* monolayer of MoS2, then modified (S replaced by Cl: 2.9 per nm²), recoil ejection of MoCl2 from the surface, kick along the outward normal to the group MoCl2 as a whole with ligands that it shared with its neighbours, which has 4 Mo-S and 4 Cl-Mo bonds to the surface and whose Mo lies 1.90 Å below the highest atom, 1.40 nm² cell at 0 K, one trajectory after a recoil of 13.12 eV: r2SCAN molecular dynamics magnetic moment enclosed by the atom-centred spheres of the MoCl2 at a simulation time of 159.54 fs 3.12 Bohr magnetons, magnetic moment enclosed by the atom-centred spheres of the MoCl2 at a simulation time of 199.58 fs 3.32 Bohr magnetons, magnetic moment enclosed by the atom-centred spheres of the MoCl2 at a simulation time of 242.05 fs 3.37 Bohr magnetons, magnetic moment enclosed by the atom-centred spheres of the MoCl2 at a simulation time of 297.26 fs 3.34 Bohr magnetons